Calculated properties

We ran ωB97M-V//ωB97X-D3(BJ) on the gas-phase reaction e + RuH2Cl2 → RuHCl2 + H⁺ + 2e (remark: not checked against measurements) and found that its Eth (thermochemical, 0 K) is 15.82 eV.
When the reaction Ru(EtCp)2 → Ru(EtCp)* + EtCp* (Ru(EtCp)2 = bis(ethylcyclopentadienyl)ruthenium) at a full inhibitor layer of aniline (bound by aniline → C6H6N* + ½ H2; 2.6 per nm²) on bare Mo(110) (1.54 nm² cell, gas at 10 Pa) is calculated with transition-state theory on r2SCAN+rVV10 (remark: not checked against measurements; from a constrained structure, not a true saddle; with estimated vibrations), the lg(A/s⁻¹) for the forward reaction of the adsorbed reactant, T = 250 °C is 12.9 and the log10(k/s⁻¹) from the adsorbed state at 250 °C is -51.7.
We ran ωB97M-V/SMD//B3LYP-D4 with 12 explicit outer waters on [Y(H2O)8]³⁺(aq) + NO3⁻(aq) ⇌ [Y(NO3)(H2O)7]²⁺(aq) + H2O (ligand, in any protonation state: nitrate) (remark: this method missed its lab check; the method's mean absolute error on like measurements is 1.8 log units) and found that its decadic logarithm of the complexation constant at 25 °C is 3.2 and its standard Gibbs energy of reaction (ΔrG°) at 25 °C is -18.2 kJ mol⁻¹.
We ran LAK on r2SCAN geometries on a Ga atom (bonded to 4 O at 1.81 to 1.88 Å) (the lower in coupling of 2 such) in low-density a-InGaZnO4 model with ρ = 4.75 g·cm⁻³ (defect-free, quenched sample 1) (remark: such values missed their lab check; a learned potential made the glass) and found that its ⁷¹Ga QCC (C_Q) is -17.6 MHz.